With vdW-DF-cx, we obtain for Sr<sub>2</sub>Cu<sub>4</sub>AsSb<sub>3</sub> in P-4m2, no. 115 a density of states within about 0.4 eV of the Fermi level of 0.303 states/eV per atom.
With MS-B86bl, we obtain for a neutral gold-on-tin antisite defect (next to 4 Au, 3 Sb and 3 Sn) in Au<sub>2</sub>InSn<sub>2</sub>Sb in R3m, no. 160 (periodic cell with 24 atoms) a density of states within about 0.4 eV of the Fermi level of 0.373 states/eV per atom.
With PBEsol, we obtain for nickel substituting for lithium in LiBa<sub>2</sub>RuO<sub>6</sub> in Fm-3m, no. 225 (1 in every 4 substituted) a density of states within about 0.4 eV of the Fermi level of 0.516 states/eV per atom, a spin polarisation near the Fermi level of 15.85 %, a net spin moment of the cell of 4.404 μB and a largest spin moment on one atom of 1.651 μB.
Calculations on nickel substituting for zinc in Hf<sub>3</sub>Pd<sub>3</sub>Zn<sub>2</sub> in P6<sub>3</sub>/mcm, no. 193 (1 in every 8 substituted) with PBEsol (remark: doubtful: the average over energy may be far from the value at the Fermi level itself, and can even change the other way) yield a density of states within about 0.4 eV of the Fermi level of 0.683 states/eV per atom.
With r2SCAN, we obtain for Fe substituting for Al in Ca3AlO in Pm-3m (12.5% Fe) a density of states within about 0.4 eV of the Fermi level of 0.477 states/eV per atom and a largest spin moment on one atom of 3.653 μB.
Calculations on a neutral tellurium-on-arsenic antisite defect in Sc<sub>8</sub>As<sub>3</sub>Te<sub>4</sub>S in R-3m, no. 166 (periodic cell with 32 atoms) with r2SCAN yield a density of states within about 0.4 eV of the Fermi level of 0.473 states/eV per atom.
Calculations on zinc substituting for gallium in Ca<sub>6</sub>MgGa in C2/m, no. 12 (1 in every 4 substituted) with PBEsol yield a density of states within about 0.4 eV of the Fermi level of 0.918 states/eV per atom.
Calculations on a neutral vacant rhodium site (next to 12 Rh) in Rh<sub>7</sub>Ga in Fm-3m, no. 225 (periodic cell with 32 atoms) with r2SCAN yield a density of states within about 0.4 eV of the Fermi level of 1.019 states/eV per atom.